compound & symmetry & system & functional & remark & result \\
\hline
ordered Zn0.5Hg0.5S0.5Te0.5 & Pmm2 & +4.5% shear strain between [100] and [001] & PET-OMat-S+D3(BJ) (machine-learned potential) & - & min. optical phonon freq. at Γ (imag. as negative) 30.19 cm-1 \\
ordered Ga0.625Al0.375P0.5As0.5 & R3m & -1% biaxial strain in the (10-10) plane & PBEsol & doubtful & CBM effective mass 0.12 m_0 \\